Computed values

Compound	Symmetry	Method	Remark	Alloy formation enthalpy from the P4/nmm parent compounds CoNiP and CoNiAs [meV/atom]
Co2Ni2AsP	Imma, No. 74	DFT (r2SCAN)	doubtful: the cell and its end members may not have kept one structure	12.58